Computed values

r2SCAN + SOC run on K2AgVS4 (Fddd) finished: Seebeck coefficient Sb of the undoped material at 900 K = 333 uV/K
HSE06 + SOC run on 2-manganese tetraphosphide (P-1, triclinic) finished: thermopower S (undoped, best-conducting direction, 900 K) = -410 uV/K, undoped Seebeck coefficient along the second-best conducting direction at 900 K = -411 uV/K, S (undoped, third-best conducting axis, 900 K) = 425 uV/K
HSE06 + SOC run on Ba4P2O (Cmce, orthorhombic) finished: Seebeck coefficient Sb of the undoped material at 900 K = -122 uV/K
HSE06 + SOC run on gamma-germanium monoselenide (P6_3mc, hexagonal) finished: undoped c-axis Seebeck coefficient at 900 K = 30 uV/K
r2SCAN + SOC run on Sb3AsTe6 (P21/m) (remark: The undoped crystal's own electrons and holes change the coefficient by 10 μV/K or more up to 10¹⁹ per cm³ at 300 K, up to 10²⁰ at 600 K and up to 10²⁰ at 900 K, and the second set's often at heavier doping and lower temperature too. Those values, of which some even have their sign reversed, hang on the gap, and on giving electrons and holes the same relaxation time. r2SCAN usually makes a gap too narrow. HSE06 gives these bands a gap of 0.28 eV) finished: S (undoped, third-best conducting axis, 300 K) = 30 uV/K, S (undoped, third-best conducting axis, 600 K) = 26 uV/K
HSE06 + SOC run on BaAgAs (P63/mmc) finished: Seebeck coefficient at zero doping and T = 300 K = 55 uV/K
r2SCAN + SOC run on KBiP2S6 (P2_1, monoclinic) finished: undoped Seebeck coefficient along the second-best conducting direction at 900 K = -123 uV/K
r2SCAN + SOC run on BaLaCuS3 (Pnma, orthorhombic) (remark: The undoped crystal's own electrons and holes change the coefficient by 10 μV/K or more up to 10¹⁸ per cm³ at 900 K, and the second set's often at heavier doping and lower temperature too. Those values hang on the gap, and on giving electrons and holes the same relaxation time. r2SCAN usually makes a gap too narrow) finished: Seebeck coefficient at zero doping and T = 600 K = -737 uV/K
HSE06 + SOC run on AgCuIn2Se4 (I-4, tetragonal) finished: Seebeck coefficient at zero doping and T = 600 K = -493 uV/K, Seebeck coefficient at zero doping and T = 900 K = -320 uV/K
r2SCAN + SOC run on marcasite FeS2 (Pnnm) (remark: The undoped crystal's own electrons and holes change the coefficient by 10 μV/K or more up to 10¹⁸ per cm³ at 900 K, and the second set's often at heavier doping and lower temperature too. Those values hang on the gap, and on giving electrons and holes the same relaxation time. r2SCAN usually makes a gap too narrow. HSE06 gives these bands a gap of 2.23 eV) finished: intrinsic Saa(600 K) = 29 uV/K
HSE06 + SOC run on Ba3Ga2Sb4 (C2/m, monoclinic) finished: Seebeck coefficient at zero doping and T = 300 K = -8 uV/K, Seebeck coefficient at zero doping and T = 900 K = 0 uV/K
r2SCAN + SOC run on Bi8Te9 (R-3m, rhombohedral) (remark: The undoped crystal's own electrons and holes change the coefficient by 10 μV/K or more up to 10²⁰ per cm³ at 300 K, up to 10²⁰ at 600 K and up to 10²⁰ at 900 K, and the second set's often at heavier doping and lower temperature too. Those values, of which some even have their sign reversed, hang on the overlap, and on giving electrons and holes the same relaxation time. r2SCAN can close a real gap. HSE06 gives these bands no gap) finished: Seebeck coefficient at zero doping and T = 600 K = -6 uV/K
r2SCAN + SOC run on SnSiP3 (Pnma, orthorhombic) (remark: The undoped crystal's own electrons and holes change the coefficient by 10 μV/K or more up to 10²¹ per cm³ at 300 K, up to 10²¹ at 600 K and up to 10²¹ at 900 K, and the second set's often at heavier doping and lower temperature too. Those values, of which some even have their sign reversed, hang on the overlap, and on giving electrons and holes the same relaxation time. r2SCAN can close a real gap. HSE06 gives these bands no gap) finished: Seebeck coefficient at zero doping and T = 900 K = -3 uV/K
r2SCAN + SOC run on BaBi2O5 (Cmcm) (remark: The undoped crystal's own electrons and holes change the coefficient by 10 μV/K or more up to 10²⁰ per cm³ at 300 K, up to 10²¹ at 600 K and up to 10²¹ at 900 K, and the second set's often at heavier doping and lower temperature too. Those values, of which some even have their sign reversed, hang on the overlap, and on giving electrons and holes the same relaxation time. r2SCAN can close a real gap. HSE06 gives these bands no gap) finished: Seebeck coefficient at zero doping and T = 900 K = -8 uV/K
r2SCAN + SOC run on SnGeS3 (P2_1/c, monoclinic) finished: S (undoped, third-best conducting axis, 900 K) = -108 uV/K
HSE06 + SOC run on C12H2AgBr2N4 (P-1, triclinic) finished: undoped Seebeck coefficient along the second-best conducting direction at 600 K = -11 uV/K, undoped Seebeck coefficient along the second-best conducting direction at 900 K = 11 uV/K